DFT-r2SCAN gives Pr2Sn2O7 (Fd-3m) (remark: without LO-TO splitting) a highest zone-center phonon of 697 cm⁻¹.
r²SCAN+rVV10 predicts that GaGeAsSe (P3m1) (at 300 K) has a cubic forces at classical thermal displacements percent of harmonic of 16, a four phonon percent of heat carrying phonons scattering of 8 and a tunnelling percent of conductivity of 0.00.
r²SCAN + SOC gives holes in cementite-type Pd₃Si (remark: The undoped crystal's own electrons and holes change the coefficient by 10 μV/K or more up to 10²¹ per cm³ at 300 K, up to 10²¹ at 600 K and up to 10²¹ at 900 K, and the second set's often at heavier doping and lower temperature too. Those values, of which some even have their sign reversed, hang on the overlap, and on giving electrons and holes the same relaxation time) a Seebeck coefficient at 600 K (doping 1e+18 per cm³) of -1 μV/K, a Seebeck coefficient at 600 K (doping 1e+19 per cm³) of -1 μV/K, a Seebeck coefficient at 600 K (doping 1e+20 per cm³) of 0 μV/K and a Seebeck coefficient at 600 K (doping 1e+21 per cm³) of 11 μV/K.
r²SCAN+rVV10 predicts that O₆Sb₂U (C2/m, no. 12) has a rms displacement along one axis at 0 K (U) of 0.029 Å, a rms displacement along one axis at 0 K (Sb) of 0.034 Å and a rms displacement along one axis at 0 K (O) of 0.062 Å.
r²SCAN and r²SCAN+rVV10 gives BaS₂Sn (Pm, no. 6) a highest polar longitudinal frequency of 338 cm-1.
DFT-r2SCAN predicts that B₂GaMg₂Rh₅ (P4/mbm, no. 127) has a vibrational free energy (50 K) of 46 meV/atom, a vibrational free energy (100 K) of 44 meV/atom, a vibrational free energy (200 K) of 32 meV/atom, a vibrational free energy (298 K) of 10 meV/atom, a vibrational free energy (600 K) of -98 meV/atom and a vibrational free energy (1000 K) of -298 meV/atom.
r²SCAN+U predicts that barbosalite (Fe₃H₂O₁₀P₂) (remark: without LO-TO splitting) has a highest zone-center phonon of 3471 cm⁻¹.
DFT-r2SCAN predicts that CGe₃Ti₅ (P6₃/mcm, no. 193) has a superconducting gap of 0.17 meV, a gap spread of 50 %, a London penetration depth of 90 nm, a coherence length of 210 nm, a Sommerfeld coefficient with phonon enhancement of 19 mJ/(K² mol of formula units) and a states of both spins at Fermi level of 0.60 per eV per atom.
r²SCAN and r²SCAN+rVV10 gives Cu₂S₄W (P4̄2m, no. 111) a static dielectric constant of 6.1.
DFT-r2SCAN gives N₂WZn (P6₃/mmc, no. 194) (at T = 300 K) a frequency below which heat is carried in 100 nm grains (50%) of 150 cm-1 and a frequency below which heat is carried in 100 nm grains (90%) of 236 cm-1.
r²SCAN and r²SCAN+rVV10 gives Al2SiTe (I-42d) (remark: signs depend on the cell's orientation) an ions' part of the Pockels coefficient (r63) of -0.19 pm/V and an ions' part of the Pockels coefficient (r41) of -0.31 pm/V.
DFT-r2SCAN predicts that DyFMoO₄ (P2₁/c, no. 14) has an electron Frohlich coupling of 6.30, a hole Frohlich coupling of 5.57 and a mean longitudinal polar phonon of 54 meV.